Simulation summary

* InGaZnO₄ in the amorphous state, O atom (bonded to 2 In and 2 Zn; 3.78 Å from the defect) at interstitial H (charge -1; as H on metal; nearest metals Ga at 1.6 Å, Zn at 1.8 Å, Zn at 2.9 Å, Zn at 3.2 Å and Zn at 3.3 Å): DFT (r2SCAN) (remark: such values missed their lab check; a learned potential made the glass; the structure isn't a minimum in HSE06; usually not the lowest form at this charge; the sign means little, as η is near 1) quadrupole coupling C_Q of ¹⁷O -1.89 MHz, field-gradient asymmetry η 0.99